Formula & Space group & System & Functional & Remark & Result \\
\hline
monoclinic VCsSe₂(001) & C2/c & thickness t = 10.6 Å & PBEsol+DMFT & - & long-time d-shell moment in the paramagnet (maximum over sites) 2.344 μB; maximum equal-time d-shell moment 2.690 μB \\
K2HgCl4 & C2/m & - & DFT-PBEsol & doubtful & hole eff. mass (directional harmonic avg.) 1.459 mₑ \\
orthorhombic SnSiGe₂(010) & Pmc2₁ & H-capped slab of thickness 21.3 Å & vdW-DF2 & - & calculated E_gap 0.30 eV \\
rhombohedral Ga₂In₃P₄Sb(11-20) & R3m & thickness t = 4.1 Å & vdW-DF3-opt2 & - & ionisation energy 5.52 eV \\
Rh2ZnB & P21/m & neutral Zn vacancy, 32-atom cell & hybrid DFT (HSE06) & - & DOS within ~0.4 eV of EF 0.284 states/eV per atom \\
tetragonal SnGe₃Si₆ & I-4m2 & - & hybrid DFT (HSE06) & - & calculated largest spacing between adjacent energy levels near the Fermi level 0.819 eV; calculated energy of the lowest unoccupied state relative to the highest occupied state 0.819 eV \\
TiSiC2 & P3m1 & B substituting for Si, 1 in 9 & DFT (r2SCAN) & doubtful: the moment doesn't fit the electron count, so bands are partly filled on this k-mesh & M_tot per cell 0.555 μB; largest atomic spin magnetic moment 0.056 μB \\
Mn2CuAs2O8 & P-1 & neutral O vacancy (site 4 of 4), 26-atom cell & vdW-DF2 & doubtful: the moment doesn't fit the electron count, so bands are partly filled on this k-mesh & calculated largest spacing between adjacent energy levels near the Fermi level 1.277 eV; calculated energy of the lowest unoccupied state relative to the highest occupied state 0.000 eV \\
Ba2GaTe4 & P21/m & - & optB88-vdW & doubtful & DOS within ~0.4 eV of EF 0.054 states/eV per atom \\
monoclinic Tl₃Na₂Br₅ & C2/m & - & PET-OMat-S (machine-learned potential) & - & V/N 34.3 Å^3/atom \\
hexagonal Zr₃O & P6₃22 & Br at the O position (BrO), substitution level 1/6 & hybrid DFT (HSE06) & - & energy of substitution 5.81 eV \\
rhombohedral GaTi₂N(11-20) & R3m & thickness t = 4.4 Å & BEEF-vdW & - & DOS within ~0.2 eV of EF 0.584 states/eV per atom \\
KAuCdS2 & P2/c & - & DFT (r2SCAN) & - & V/N 26.2 Å^3/atom \\
orthorhombic GaZn₃Sr₄ & Pmm2 & neutral Sr-site vacancy (VSr) (next to 2 Ga and 5 Zn), 32 atoms per supercell & DFT-PBEsol & - & DOS within ~0.4 eV of EF 0.818 states/eV per atom \\
Mn3N2 & R-3c & (0001) surface, 6.8 Å film & r²SCAN+rVV10 & doubtful: it includes the strain energy of another functional's geometry & surface energy σ 1.63 J m-2 \\
cubic HgF₂(110) & - & thickness t = 3.9 Å & DFT (r2SCAN) & - & ionisation energy 7.88 eV \\
Sn5SSe4 & I4/mmm & - & DFT-PBEsol & - & Hill shear modulus 30.30 GPa; VRH-averaged elastic modulus E 77.23 GPa; second-order elastic constant C11 95.75 GPa; second-order elastic constant C12 63.28 GPa; second-order elastic constant C13 12.18 GPa; second-order elastic constant C33 146.5 GPa \\
PtSnHfSe₆ & - & vanadium at the Sn position in a sheet, substitution level 1/4 & DFT (r2SCAN) & doubtful & calculated energy of the lowest unoccupied state relative to the highest occupied state 0.314 eV \\
orthorhombic IrRuO₄ & Cmmm & - & mBEEF & - & DOS within ~0.4 eV of EF 0.446 states/eV per atom \\
tetragonal Ni₇TaAs₂ & I4/mmm & neutral Ta-site vacancy (VTa), 50 atoms per supercell & DFT (r2SCAN) & - & average nearest-neighbor outward relaxation at the defect site -0.074 Å; largest displacement of a host atom 0.115 Å \\
CoNi3Cu2 & P3m1 & (11-20) surface, 7.4 Å film & HISS & doubtful: it includes the strain energy of another functional's geometry & surface energy σ 1.25 J m-2 \\
trigonal Fr₃HCl₂ & P-3m1 & Cs at the Fr position (CsFr) (next to 3 Cl and 3 H), substitution level 1/12 & hybrid DFT (HSE06) & - & calculated largest spacing between adjacent energy levels near the Fermi level 3.680 eV; calculated energy of the lowest unoccupied state relative to the highest occupied state 3.680 eV \\
Au₂PdMg₄ & - & film with its surfaces parallel to the (0001) planes, thickness t ≈ 15 Å (ordered-cell indices), Ag substitution at the outermost Mg sites & rMS-RPBEl & - & DOS within ~0.2 eV of EF 0.361 states/eV per atom \\
monoclinic Pd₈PtSr₃ & C2/m & neutral Pt antisite on the Pd site (PtPd) (6-fold site), 36-atom cell, chemical potentials of the pure elements & MACE-MPA-0 (machine-learned potential) & - & defect formation energy -0.06 eV \\